Simulation summary

Task: estimate the DFT-r2SCAN result for Ca2Rh3Au [R-3m].
Answer: worst-axis resistivity scaling figure of merit ρ0 × λ 48.0 ×10⁻¹⁶ Ω m²